Calculated properties

r2SCAN gives MgZr2Ga2 (P4/mbm) an average volume per atom of 19.3 Å³ per atom.
r²SCAN+rVV10 gives nitrosyl fluoride (No. 19) an average volume per atom of 13.4 Å³ per atom.
HSE06 predicts that 3R-copper indium oxide has a calculated band-gap energy of 1.71 eV.
r2SCAN gives Zr4BN3 (No. 166) a calculated band-gap energy of 0.00 eV.
r2SCAN gives Zr2NbC (No. 12) a ΔEf of -0.36 eV atom⁻¹.
phonons at Γ and the response to a field (r²SCAN) gives silver gallium germanium sulfide (No. 1) a zero-frequency dielectric constant ε(0) given to AMSET of 9.1 and an effective PO phonon energy ħω_PO of 18 meV.
r2SCAN predicts that BaCaCoN2(100) (No. 12) has a surface energy γ of 0.62 J/m^2.
r²SCAN+U predicts that Na6Ni3MnSb2O12 (P2) has a ΔEf of -1.78 eV atom⁻¹.
Boltzmann equation in r²SCAN, with N's mass set to 3 predicts that TiMoN2 (No. 194) (temperature: 300, mass of: N, mass: 3.0) (remark: without scattering by electrons; metallic, and in good metals electrons carry most of the heat; the lattice part leaves out scattering by electrons, so may be too high) has a directionally averaged κL at room temperature from the r2SCAN phonon BTE with one element's mass altered of 80.50 W m⁻¹ K⁻¹, a phonon thermal conductivity κph in the highest-κ direction at room temperature, from the Boltzmann equation with r2SCAN and a modified mass for one element of 90.76 W m⁻¹ K⁻¹, a lattice thermal conductivity along the least conductive direction at room temperature (BTE, r2SCAN, one element's atomic mass modified) of 59.98 W m⁻¹ K⁻¹, a lattice thermal conductivity anisotropy κ_max/κ_min at room temperature with one element's mass changed (BTE, r2SCAN) of 1.51, a mean phonon thermal conductivity of the isotopically pure crystal at room temperature from the Boltzmann transport equation in r2SCAN, with the mass of one element altered of 149.24 W m⁻¹ K⁻¹ and an a-axis lattice thermal conductivity κ_lat at room temperature with mass substitution on one element (r2SCAN, phonon BTE) of 90.76 W m⁻¹ K⁻¹.
r2SCAN predicts that A15 Ta3Au has a shear modulus of 83 GPa and a Young's modulus E of 220 GPa.
r2SCAN predicts that ZrTiC(101) (No. 12) has a surface energy γ of 1.90 J/m^2.
r²SCANh predicts that Li2SnSe3 (Cc) (remark: without LO-TO splitting) has a highest optical phonon frequency at Γ of 380 cm^-1.
r2SCAN predicts that PdAuSe4 (P2/m) has an average volume per atom of 22.6 Å³ per atom.
HSE06 with spin-orbit coupling where it matters, over all directions gives BaYCuTe3 (No. 63) an electron effective mass of 0.46 m0.
r²SCAN+rVV10 predicts that NaIn2As2 (No. 12) has a ρ_calc of 5.26 g/cm³, an E_hull (compound itself excluded from the hull) of 95 meV per atom, an energy of cohesion of 2.84 eV atom⁻¹ and a density of states at the Fermi energy of 0.17 per eV per atom.
r2SCAN gives BaCa2MgSi2O8 (P-3) a LTC in the direction of easiest heat flow at room temperature from the phonon Boltzmann equation at the r2SCAN level of 3.67 W m⁻¹ K⁻¹.